Calculated properties

SiH2CH3(ads) → SiHCH3(ads) + H(ads) on the W(110) surface by RPBE//rev-vdW-DF2 -> activation barrier relative to the adsorbed reactant 0.04 eV
reaction Rh(acac)* → Rh(CH3C(O)CHC(CH2)O)* + H* on Rh(111), acac: acetylacetonate by rev-vdW-DF2 (remark: this method missed its lab check) -> activation barrier relative to the adsorbed reactant 0.35 eV
CH2CHCH(CH2)O(ads) → CH2CHCHCH2(ads) + O(ads) on the Mo(110) surface by rev-vdW-DF2 (remark: this method missed its lab check) -> activation barrier relative to the adsorbed reactant 0.08 eV
dissociation of Mo(cyclo[CCHCHCHCH])* into Mo* and cyclo[CCHCHCHCH]* on the Si-terminated Mo3Si(110) surface by RPBE//rev-vdW-DF2 (remark: a much lower path may exist) -> activation barrier relative to the adsorbed reactant 2.42 eV
the reaction SiCl3CH3* → CH3* + SiCl3* on Si-terminated TiSi(210) (axes b < c < a) by optB88-vdW//rev-vdW-DF2 (remark: the same calculation in rev-vdW-DF2 missed its lab check; a lower path, on which other bonds change too, may exist) -> activation barrier relative to the adsorbed reactant 2.05 eV, apparent activation barrier, referenced to the gas-phase reactant 1.33 eV
the reaction Mo((CH3)3CN)2(N(CH3)2)2* → Mo((CH3)3CN)2(CH3NCH2)(N(CH3)2)* + H* on Mo/N-terminated β-Mo2N(001) by r2SCAN+rVV10//rev-vdW-DF2 (remark: the same calculation in rev-vdW-DF2 missed its lab check; the program warned about an electronic state) -> activation barrier relative to the adsorbed reactant 0.85 eV, apparent activation barrier, referenced to the gas-phase reactant -5.39 eV
the reaction CH2C(CH2)CO* → CH2CCH2* + CO* on Ru(0001) by r2SCAN+rVV10//rev-vdW-DF2 (remark: the same calculation in rev-vdW-DF2 missed its lab check) -> activation barrier relative to the adsorbed reactant 0.48 eV
reaction Al(CH3CH(CH2)CH3)(N(CH3)2)* → Al(CH3CH(CH2)CH3)* + N(CH3)2* on Al-terminated γ-TiAl(110) by optB88-vdW//rev-vdW-DF2 (remark: the same calculation in rev-vdW-DF2 missed its lab check) -> activation barrier relative to the adsorbed reactant 0.75 eV